DFT results

r²SCAN gives ScWC$_{2}$ in R-3m a volume-normalised absorption cross-section of a small spherical particle in water over 400–700 nm of 14 μm²/μm³ and a volume-normalised absorption cross-section of a small spherical particle in water over 700–1350 nm of 8.4 μm²/μm³.
r2SCAN+rVV10 predicts that C$_{10}$H$_{9}$NO$_{3}$S in P-1 has an energy above the convex hull of 278 meV atom⁻¹, an atomisation energy per atom of 4.97 eV/atom and a ρ$_{calc}$ of 1.54 g cm⁻³.
r2SCAN shifted to the HSE06 gap predicts that AlP$_{3}$O$_{9}$ in P-3c1 has a static refractive index n(0) of 1.55, a high-frequency dielectric constant ε$_{∞}$ of 2.40, an index of refraction n for 589 nm light of 1.56, an optical birefringence (λ → ∞) of 0.024, a birefringence value (Δn) at λ = 589 nm of 0.025 and a V-number of 91. In the lab, AlP3O9 (amorphous) shows a refractive index of 1.531 (at 546.06 nm, melt-quenched glass).
r²SCAN predicts that RbBa2ReN4 in P21 has a size of the Re NMR quadrupolar coupling C$_{Q}$ of 517 MHz and a Re NQR frequency ν$_{NQR}$ (highest line) of 152 MHz.
r²SCAN predicts that PdPt2Se4 in Fd-3m has an optical reflectivity R at 450 nm of 43 %, an optical reflectivity R at 550 nm of 56 %, an optical reflectivity R at 633 nm of 56 % and an optical reflectivity R at 650 nm of 56 %.
r²SCAN gives SrIrGe$_{2}$Si in I4mm a K$_{0}$ of 98 GPa.
r2SCAN+U predicts that NiSb3(PO4)6 in R3 has an in-plane (ab) hole effective mass of 33 m_0 and a c-axis hole effective mass of 16 m_0.
r²SCAN predicts that Hf$_{2}$Pd$_{4}$Cu$_{3}$ in C2/m has an unscreened Drude plasma energy of 3.75 eV, a smallest principal Drude plasma energy ħω_p of 3.17 eV, an absorptance averaged over the solar spectrum in the opaque limit of 46 %, a visible light transmission (VLT) through a 10 nm film of 23 %, a hyperbolic spectral bandwidth Δ(ħω) of 0.00 eV and a mean ε2 over 800–2500 nm (interband only, no Drude term) of 26.
r²SCAN predicts that ScHfNi$_{2}$Ga$_{4}$ in Amm2 has an average volume per atom of 15.1 Å³/atom.
r²SCAN gives Ba$_{2}$Ni$_{3}$CuSi$_{2}$ in P3m1 (remark: metallic, and in good metals electrons carry most of the heat) a bulk-to-shear modulus ratio of 2.47, a v$_{l}$ of 4.47 km s⁻¹, a transverse sound velocity of 2.29 km s⁻¹, an average acoustic velocity of 2.57 km s⁻¹, a Θ$_{D}$ of 281 K and an amorphous limit of the lattice thermal conductivity of 0.68 W/(m K).
r²SCAN gives Pd$_{6}$ZnIn$_{3}$ in P2$_{1}$/m a ħω_p of 5.20 eV, a root-mean-square Fermi velocity of 7.15 ×10⁵ m/s, a bulk resistivity × electron mean free path of 14.0 ×10⁻¹⁶ Ω m², an ω$_{p}$,min of 4.34 eV, a largest principal value of ω$_{p}$ of 6.17 eV and an electrical resistivity times electron mean free path (ρ·λ) for transport along the best axis of 10.1 ×10⁻¹⁶ Ω m².
r²SCAN predicts that Ca$_{2}$Pt$_{2}$O$_{7}$ in Fd-3m has a CIELAB lightness L* of 49, a CIELAB a* (+ red, − green) of 0.00, a color parameter b* of -11 and a CIELAB chroma of 11.
r2SCAN+U predicts that NiCr$_{15}$O$_{24}$ in R3 has a Cr–O nearest-neighbor distance of 1.93 Å and a Ni–O nearest-neighbor distance of 1.99 Å.
r²SCAN gives ruthenium-99 Mössbauer spectra of SrRuZn$_{3}$ in C2/m an isomer shift at Ru nuclei with respect to a metallic Ru absorber of -0.39 mm/s, a quadrupole coupling eQV_zz at the Ru site of 0.30 mm/s, an EFG V$_{zz}$ (Ru) of 3.81 ×10²¹ V/m² and an electric field gradient asymmetry η at the ruthenium nucleus of 0.81.
r²SCAN gives Sc$_{2}$Pd$_{5}$Al in Pbam an unscreened Drude plasma energy of 2.70 eV, a smallest principal Drude plasma energy ħω_p of 2.53 eV, a position of the lowest plasmon resonance of 9.95 eV, an absorptance averaged over the solar spectrum in the opaque limit of 45 %, a visible light transmission (VLT) through a 10 nm film of 19 % and a hyperbolic spectral bandwidth Δ(ħω) of 0.00 eV.
r²SCAN gives NbFeAl$_{2}$ in P4/mmm (remark: With all its spins parallel, the crystal lies 22 meV per spin above this order in r2SCAN, which is far more than in the model. So its spins don't follow the model, and none of these values can be relied on) a mean Fe spin magnetic moment including the spin polarization it induces of 1.06 μB.
r2SCAN+rVV10 predicts that Bi3Te2Se2 in C2/m has an occupied Te 5p band centre relative to E$_{F}$ of -3.08 eV, a Se 4p electron count per atom (filled states) of 4.5 and an occupied Se 4p band centre relative to E$_{F}$ of -3.57 eV.
r²SCAN gives Sr$_{3}$Pd$_{2}$Au$_{2}$Sn$_{4}$ in Immm a Sr-4d N(E$_{F}$) per eV per Sr atom of 0.47, a Pd-4d N(E$_{F}$) per eV per Pd atom of 0.33, an Au-5d N(E$_{F}$) per eV per Au atom of 0.076, a Sn-5s N(E$_{F}$) per eV per Sn atom of 0.043 and a Sn-5p N(E$_{F}$) per eV per Sn atom of 0.60.
r²SCAN predicts that Cu5P in Cmmm has a ħω_p of 6.46 eV, a root-mean-square Fermi velocity of 7.83 ×10⁵ m/s, a bulk resistivity × electron mean free path of 9.66 ×10⁻¹⁶ Ω m², an ω$_{p}$,min of 6.01 eV, a largest principal value of ω$_{p}$ of 6.99 eV and an electrical resistivity times electron mean free path (ρ·λ) for transport along the best axis of 8.41 ×10⁻¹⁶ Ω m².
r²SCAN predicts that CaSc(BO$_{3}$)$_{2}$ in R-3 (remark: metallic, and in good metals electrons carry most of the heat) has a bulk-to-shear modulus ratio of 2.32, a v$_{l}$ of 7.65 km s⁻¹, a transverse sound velocity of 4.01 km s⁻¹, an average acoustic velocity of 4.48 km s⁻¹, a Θ$_{D}$ of 594 K and an amorphous limit of the lattice thermal conductivity of 1.7 W/(m K).
r²SCAN gives MgZn$_{11}$Al in C2/m a volume-normalised absorption cross-section of a small spherical particle in water over 400–700 nm of 5.7 μm²/μm³ and a volume-normalised absorption cross-section of a small spherical particle in water over 700–1350 nm of 1.7 μm²/μm³.
r²SCAN gives LaNiPtZn in R3m a K$_{0}$ of 91 GPa.
r²SCAN gives Ca$_{2}$(PO$_{4}$)Cl in Pbcm a K$_{0}$ of 73 GPa.
r2SCAN shifted to the HSE06 gap predicts that Sr$_{8}$PtSi$_{2}$O$_{14}$ in C2 has a static refractive index n(0) of 1.84, a high-frequency dielectric constant ε$_{∞}$ of 3.39, an index of refraction n for 589 nm light of 1.87, an optical birefringence (λ → ∞) of 0.051, a birefringence value (Δn) at λ = 589 nm of 0.054 and a V-number of 39.